Task: estimate the PET-OMat-S (machine-learned potential) result for Ti$_3$Co$_4$Ag in R$\bar{3}$m (lattice parameters set to Ti$_3$Co$_4$Cu values).
Answer: elastic constant C44 49.95 GPa, Poisson's ratio (Hill average) 0.374, longitudinal speed of sound in a polycrystal 5.938 km/s, transverse speed of sound in a polycrystal 2.662 km/s and elastic Debye temperature 385.4 K

Task: estimate the EAM (force field) result for Pd$_3$Co$_3$Pt$_2$Ni$_2$ in P4mm.
Answer: elastic constant C44 91.91 GPa, Poisson's ratio (Hill average) 0.359, longitudinal speed of sound in a polycrystal 4.634 km/s, transverse speed of sound in a polycrystal 2.174 km/s and elastic Debye temperature 310.3 K

Task: estimate the SevenNet-0 (machine-learned potential) result for Ta$_3$Au$_5$ in P4/mmm.
Answer: elastic constant C44 39.74 GPa and Poisson's ratio (Hill average) 0.446

Q: What does DFT (r2SCAN) give for LiScRhSb in F-43m?
A: The elastic constant C44 is 83.38 GPa, the Poisson's ratio (Hill average) is 0.279, the longitudinal speed of sound in a polycrystal is 5.314 km/s, the transverse speed of sound in a polycrystal is 2.943 km/s and the elastic Debye temperature is 383.9 K.